Formula	Symmetry	Case	Theory	Remark	Result
Al(N(CH₃)₂)3I* on D0₂₃-ZrAl₃(110) (Al-terminated)	-	-	RPBE//rev-vdW-DF2	the same calculation in rev-vdW-DF2 missed its lab check	formation energy w.r.t. Al(s) + CH₄(g) + NH₃(g) + HI(g) + H₂(g) 4.22 eV
Hf(NH)Br₃/HfN(100) with mixed Hf/N termination	-	-	RPBE//rev-vdW-DF2	the same calculation in rev-vdW-DF2 missed its lab check	E_f (vs. Hf(s), HBr(g), NH₃(g), H₂(g)) -7.39 eV
CHOH adsorbed on Ru(10-15) precovered with 8.9 O per nm²	-	1.35 nm² cell	rev-vdW-DF2	this method missed its lab check on clean surfaces; the search may have missed a lower arrangement of the layer	formation energy w.r.t. CH₄(g) + H₂O(g) + H₂(g) 1.32 eV; adsorption energy penalty vs. the clean surface (positive = weaker binding) 0.46 eV
Cu on In's site near the interface of amorphous HfO2 on amorphous In3GaZn2O8	-	0.6 Å into the amorphous In3GaZn2O8 from interface 2, at a site bonded to 6 O, Fermi level at the VBM of amorphous In3GaZn2O8, against fcc Cu and tetragonal In	HISS	one site in one model; includes a wider rearrangement of the stack; a broken-symmetry spin state; a hybrid's energy for a metal is a doubtful reference; not checked against measurements	E_form(q = +2) 0.90 eV
SiCl₂I on the Sc/Si-terminated ScSi(010) surface (c < a < b setting)	-	-	r²SCAN+rVV10//rev-vdW-DF2	the same calculation in rev-vdW-DF2 missed its lab check	formation energy (gas-phase reference states: HCl, SiH₄, HI, H₂) -4.98 eV
an O vacancy near the interface of HfO2/SiO2 on Si(001) (model 2)	-	2.0 Å into the amorphous HfO2 from interface 3, the second interface of SiO2 with HfO2, at a site bonded to 3 Hf, Fermi level at the VBM of Si, against O2 molecules	r²SCAN	one site in one model; a nearby site is lower; a lower state of another sort isn't counted; not checked against measurements	E_form(q = +1) 6.27 eV
oxygen vacancy (V_O) close to the interface between amorphous La₂O₃ and amorphous HfO₂	-	distance to interface 2 = 1.5 Å, in a-La₂O₃, neighbors 1 × Hf, 2 × La, E_F − E_VBM(a-La₂O₃) = 0, μ from the O₂ molecule	r²SCAN	one site in one model; not checked against measurements	E_form(q = +1) 3.58 eV; E_form(q = 0) 6.97 eV
Si on Hf's site near the interface of monoclinic HfO2(001) on amorphous SiO2	-	0.4 Å into the monoclinic HfO2 from interface 2, at a site bonded to 7 O, Fermi level at the VBM of monoclinic HfO2, against Si and hcp Hf	HSE06	one site in one model; includes a wider rearrangement of the stack; a hybrid's energy for a metal is a doubtful reference; not checked against measurements	E_form(q = +1) 1.82 eV; E_form(q = -1) 8.27 eV
oxygen interstitial (O_i) in a-In-Ga-Zn-O with In:Ga:Zn = 1:4:1	-	site stable as a peroxide at charge 0, O coordinated by Ga (1.90 Å) and Zn (2.00 Å), its partner O by Ga (2.00 Å) and Ga (2.18 Å), with E_F at the CBM and the chemical potential taken from ½O₂	HSE06	a learned potential made the glass; not checked against measurements, and a related check on crystals missed; one site in one model; a lower form exists	E_form, charge state -2 -2.13 eV
H adatom on Al/Co-terminated CoAl(110) with 6.6 CO per nm² preadsorbed	-	surface cell area 0.91 nm²	r²SCAN+rVV10//rev-vdW-DF2	the same calculation in rev-vdW-DF2 missed its lab check on clean surfaces; the slab's lower magnetic state isn't used	formation energy w.r.t. H₂ gas -0.55 eV; adsorption energy penalty vs. the clean surface (positive = weaker binding) 0.30 eV
interstitial O near the interface of SiO2 on the polar faces of 4H-SiC	-	4.9 Å into the 4H-SiC from interface 2, the C face, (000-1), of 4H-SiC against SiO2, bonded to 1 C + 2 Si at charge +2, bonded to 3 Si at charge -2, Fermi level at the VBM of 4H-SiC, against O2 molecules	HSE06	one site in one model; not checked against measurements	E_form(q = +2) 0.88 eV; E_form(q = +1) 0.61 eV; E_form(q = 0) 0.76 eV; E_form(q = -1) 4.18 eV; E_form(q = -2) 6.36 eV
TiC	No. 225	neutral Ti vacancy defect (VTi)	PBEsol on r²SCAN geometries	not checked against measurements; the vacancy reconstructs	formation energy relative to bulk Ti 5.80 eV
CHCHCHC/RuAl(110) with mixed Al/Ru termination	-	-	r²SCAN+rVV10//rev-vdW-DF2	the same calculation in rev-vdW-DF2 missed its lab check; the slab's lower magnetic state isn't used	E_form using CH₄ gas and H₂ gas as references 4.36 eV
Ni(CH3CH(CH2)CH3)(tmeda)Cl adsorbed on Al-terminated NiAl(100)	-	tmeda: tetramethylethylenediamine	r²SCAN+rVV10//rev-vdW-DF2	the same calculation in rev-vdW-DF2 missed its lab check; some starts fell apart, so it may be short-lived	formation energy w.r.t. Ni(s) + CH₄(g) + NH₃(g) + HCl(g) + H₂(g) 7.19 eV
interstitial H near the interface of Al2O3 on Al0.25Ga0.75N(0001)	-	0.9 Å into the Al0.25Ga0.75N from interface 2, the N face, (000-1), of Al0.25Ga0.75N against Al2O3, bonded to 1 N at charge +1, bonded to 2 Al at charge -1, Fermi level at the VBM of Al0.25Ga0.75N, against H2 molecules	r²SCAN	one site in one model; the H stays a proton, with its electrons on the stack's own atoms; not checked against measurements	E_form(q = 0) 2.44 eV
SiCH₃ on Co/Si-terminated CoSi(100) with 6.8 preadsorbed N atoms/nm²	-	surface cell area 1.17 nm²	r²SCAN+rVV10//rev-vdW-DF2	the same calculation in rev-vdW-DF2 missed its lab check on clean surfaces; the surface itself rearranges; the layer rearranges into a lower form than its reference; may include a further rebuilding of the surface; the slab's lower magnetic state isn't used	formation energy w.r.t. CH₄(g) + SiH₄(g) + H₂(g) -0.54 eV; adsorption energy penalty vs. the clean surface (positive = weaker binding) -0.12 eV
Ni₃Si	No. 221	neutral Ni vacancy defect (VNi), element-rich limits at μ_i = μ_i(pure element) or where a vacancy formation energy reaches zero, other compounds neglected	optB86b-vdW on r²SCAN geometries	not checked against measurements	energy of formation at Ni-rich chemical potentials 1.56 eV; energy of formation at Si-rich chemical potentials 0.96 eV
CH₂CC adsorbate on Al/Cu-terminated θ-phase CuAl₂(101)	-	-	r²SCAN+rVV10//rev-vdW-DF2	the same calculation in rev-vdW-DF2 missed its lab check	E_form using CH₄ gas and H₂ gas as references 4.73 eV
Ga replacing Si near the interface of Si₃N₄ on the polar Al₀.₂₅Ga₀.₇₅N surfaces	-	5.6 Å into the amorphous Si3N4 from interface 1, the metal face, (0001), of Al0.25Ga0.75N against Si3N4, at a site bonded to 4 N, Fermi level at the VBM of Al0.25Ga0.75N, against α-Ga and Si	HISS	one site in one model; includes a wider rearrangement of the stack; a hybrid's energy for a metal is a doubtful reference; not checked against measurements	E_form(q = +1) 0.20 eV
F-doped amorphous In-Zn-O (one F_O, In:Zn = 1:1)	-	where the host O had bonds of 1.95 Å to Zn and 2.05 and 2.11 Å to In, Fermi level at the bottom of the conduction band, with respect to 1/2 F₂ and 1/2 O₂	HISS	a learned potential made the glass; not checked against measurements; one site in one model; includes a lasting rearrangement of the glass	E_form, charge state +1 -1.22 eV
N on O's site near the interface of amorphous HfO2 on amorphous InGa3Zn2O8	-	0.1 Å into the amorphous InGa3Zn2O8 from interface 1, at a site bonded to 2 Hf + 1 In, Fermi level at the VBM of amorphous InGa3Zn2O8, against N2 molecules and O2 molecules	HISS	one site in one model; not checked against measurements	E_form(q = 0) 5.03 eV
silicon substituting for aluminum near the interface of amorphous Al₂O₃ on amorphous InGa₃Zn₂O₈	-	0.3 Å into the amorphous InGa3Zn2O8 from interface 1, at a site bonded to 5 O, Fermi level at the VBM of amorphous InGa3Zn2O8, against Si and fcc Al	HSE06	one site in one model; a hybrid's energy for a metal is a doubtful reference; not checked against measurements	E_form(q = +1) -2.49 eV
H interstitial in amorphous In-Si-O (In:Si = 14:1)	-	mean over sites, Fermi level at the conduction band minimum, against ½H₂	HSE06	a learned potential made the glass; not checked against measurements; some of its traps are shallow in r2SCAN, and may ionise in a larger cell	E_form, charge state -1 1.19 eV
CH₂N(CH₂)CH₂CH₂N/CoSi₂(110) with mixed Co/Si termination	-	-	rev-vdW-DF2	this method missed its lab check	formation energy w.r.t. CH₄(g) + NH₃(g) + H₂(g) 3.28 eV
Al(CH3)3Cl adsorbed on Al/Cu-terminated η2-CuAl(001) (axes b < c < a)	-	-	RPBE//rev-vdW-DF2	the same calculation in rev-vdW-DF2 missed its lab check	E_f (vs. Al(s), CH₄(g), HCl(g), H₂(g)) 0.38 eV
SiHCl₂ adsorbed on (112)-oriented, Si-terminated tetragonal WSi₂ after prior adsorption of 6.4 Br atoms/nm²	-	surface cell area 1.24 nm²	r²SCAN+rVV10//rev-vdW-DF2	the same calculation in rev-vdW-DF2 missed its lab check on clean surfaces; the surface itself rearranges; the layer rearranges into a higher form than its reference, and a lower one may exist; the layer has a lower arrangement that the search missed	formation energy w.r.t. HCl(g) + SiH₄(g) + H₂(g) -1.62 eV
Ga vacancy near the Al₂O₃/As-terminated In₀.₅Ga₀.₅As(001) interface	-	8.3 Å into the In0.5Ga0.5As from interface 1, the upper As-terminated (001) face of In0.5Ga0.5As against Al2O3, at a site bonded to 4 As, Fermi level at the VBM of In0.5Ga0.5As, against α-Ga	HSE06	one site in one model; the defect moves or rebonds away from this site; a hybrid's energy for a metal is a doubtful reference; not checked against measurements	E_form(q = 0) 3.42 eV
atomic C on CHC-precovered Ir(211) (3.7 CHC/nm²)	-	surface cell area 1.09 nm²	r²SCAN+rVV10//rev-vdW-DF2	the same calculation in rev-vdW-DF2 missed its lab check on clean surfaces; the search may have missed a lower arrangement of the layer	E_form using CH₄ gas and H₂ gas as references 1.79 eV; adsorption energy penalty vs. the clean surface (positive = weaker binding) 0.51 eV
CCO adsorbed on Mo(321) precovered with 18.9 O per nm²	-	1.11 nm² cell	r²SCAN+rVV10//rev-vdW-DF2	the same calculation in rev-vdW-DF2 missed its lab check on clean surfaces; the surface itself rearranges; the layer rearranges into a lower form than its reference; an adsorbed state may be short-lived; may include a further rebuilding of the surface	formation energy w.r.t. CH₄(g) + H₂O(g) + H₂(g) 5.11 eV; adsorption energy penalty vs. the clean surface (positive = weaker binding) 3.42 eV
ring-closed CH₂CH₂CH₂CH₂CH adsorbed on the aluminum-terminated (101̄1) face of Ni₂Al₃	-	-	RPBE//rev-vdW-DF2	the same calculation in rev-vdW-DF2 missed its lab check	E_form using CH₄ gas and H₂ gas as references 4.39 eV
atomic N on Al₃Ti(110), Al termination, precovered by 10.7 N per nm²	-	surface cell area 1.4 nm²	rev-vdW-DF2	this method missed its lab check on clean surfaces; the surface itself rearranges	E_form using NH₃ gas and H₂ gas as references -1.46 eV; adsorption energy penalty vs. the clean surface (positive = weaker binding) -0.95 eV
TiO(CH3CH(CH3)O)2 adsorbed on N/Ti-terminated TiN(100)	-	-	RPBE//rev-vdW-DF2	the same calculation in rev-vdW-DF2 missed its lab check	E_f (vs. Ti(s), CH₄(g), H₂O(g), H₂(g)) 1.34 eV